Computed values

ordered Hf0.5Ti0.5C (R-3m, #166) by phonons alone in r2SCAN, at 300 K => r2SCAN electron mean free path at 300 K 20.9 nm
TiVB4 (titanium vanadium boride) (P6/mmm, #191) by phonons alone in r2SCAN, at 300 K => r2SCAN electron mean free path at 300 K 12.2 nm
ScIrH3 (scandium iridium hydride) (Cmcm, #63) by phonons alone in r2SCAN, at 300 K => r2SCAN electron mean free path at 300 K 19.5 nm
LaAu5 (F-43m) by phonons alone in r2SCAN, at 300 K => r2SCAN electron mean free path at 300 K 2.9 nm
Th3B2C3 (P2/m, #10) by phonons alone in r2SCAN, at 300 K => r2SCAN electron mean free path at 300 K 4.5 nm
CaNiZnSi2 (calcium nickel zinc silicide) (I-4m2, #119) by phonons alone in r2SCAN, at 300 K => r2SCAN electron mean free path at 300 K 12.5 nm
Mg3CuAl3Si2 (magnesium copper aluminum silicide) (P-62m, #189) by phonons alone in r2SCAN, at 300 K => r2SCAN electron mean free path at 300 K 10.0 nm
Ta-Ni compound TaNi2 (I4/mmm, #139) by phonons alone in r2SCAN, at 300 K => r2SCAN electron mean free path at 300 K 9.1 nm